Simulation summary

Bi2RhCoHf2 (Pm) was studied in r2SCAN shifted to the HSE06 gap, where its calculated onset above band gap equals 0.20 eV, its onset of direct absorption at 10 per μm equals 1.81 eV, its direct absorption at 589 nm equals 16 per μm and its efficiency of an ideal solar cell 0.5 μm thick by direct absorption equals 25.7 %.
ThAu2Cs2Se4 (C2/m) was studied in r2SCAN+rVV10, where its mean Bader charge (Cs) equals 0.78 e, its mean Bader charge (Au) equals -0.15 e, its mean Bader charge (Th) equals 2.21 e and its mean Bader charge (Se) equals -0.87 e.